DFT results

Q: What does rev-vdW-DF2 give for Br incorporated on the S sublattice (site 4 of 4) in orthorhombic tungsten vanadium rhenium sulfide W2VReS8 [Pmm2] (1 of 16 replaced) (remark: doubtful: it includes the strain energy of another functional's geometry)?
A: The substitution energy is 1.33 eV.

Q: What does r2SCAN meta-GGA give for Pt incorporated on the Sb sublattice (site 1 of 2) in trigonal GST-147 (1 of 16 replaced) (remark: doubtful: it includes the strain energy of another functional's geometry)?
A: The substitution energy is 0.44 eV.